Calculations on the reaction Ru(acac)2(CO)2 → Ru(acac)2(CO)* + CO (Ru(acac)2(CO)2 = bis(acetylacetonato)dicarbonylruthenium) at a full inhibitor layer of acetic acid (bound by AcOH + OH* → C2H3O2* + H2O; 3.4 per nm²) on non-crystalline SiO₂ with 4.1 surface OH groups per square nanometer (supercell area of 1.45 nm²) with ωB97M-V//r2SCAN+rVV10 (remark: not checked against measurements; an unconfirmed saddle; crowded by its periodic images; one patch of a glass that a learned potential made; the slab has a lower form) yield an activation barrier from the adsorbed state of 1.79 eV.
With rev-vdW-DF2//r2SCAN+rVV10, we obtain for the reaction Br* + H* → HBr(g) (recombinative desorption) at the two atoms of one dimer (Si-Br and Si-H) on Cl-terminated Si(001)-2×1 (except at the reaction site) (simulation cell of area 2.36 nm²) (remark: r2SCAN+rVV10 missed its lab check on barriers; the saddle may be that of another motion) an E_a of 2.32 eV, a reverse activation energy relative to the adsorbed products of 0.15 eV and an overall kinetic barrier (largest E_later − E_earlier over all pairs of states, counting desorption) of 2.87 eV.